First-principles data

monoclinic HfO₂ [#14], Coᵢ, charge +2, spin 1/2, about Ci symmetry, nucleus: Hf with 7 O at 2.05 to 2.23 Å and 1 Co at 2.53 Å, 2.53 Å from the atom with the most spin, mean of 2 alike
functional: PBEsol on HSE06 geometries
site spin magnetisation (Voronoi-cell integration): -0.006 electrons